Task: estimate the SevenNet-l3i5 (machine-learned potential) result for a F substitutional on O (site 2 of 4) in HfZr2TiO8 (space group P2) (1/32 substitution).
Answer: substitution energy E_sub -0.65 eV

Task: estimate the r²SCAN result for a (001)-oriented MnP-type PtGe surface (space group Pnma) (thickness t = 15.2 Å).
Answer: workfunction 4.72 eV